Computed values

At the r²SCAN+rVV10 level, C8H22N2O7 (P21, no. 4) shows a DOS effective mass m_d* of the conduction band of 9.2 m_e, an effective DOS N_c (T = 300 K) of 7.1e+20 cm⁻³, a spacing of the two lowest CBs of 0.00 eV, a valence-band hole effective mass of 18 m_e, a DOS effective mass m*_DOS (holes) of 16 m_e and an effective DOS N_v (T = 300 K) of 1.6e+21 cm⁻³.